Calculated properties

At the HISS + transition-state theory with r2SCAN prefactors level, interstitial H in amorphous InGaZnO4 (168-atom sample no. 4) (remark: a learned potential made the glass; the activation energy is too high, to judge by measurements) shows a log₁₀(D / cm² s⁻¹) in charge state +1 at 100 °C of -21.9.